Calculated properties

Compound & Space group & Case & Functional & Average volume per atom [Å³ per atom] \\
\hline
CsIBr6 & P-1 & started as P-1 & PBEsol & 39.1 \\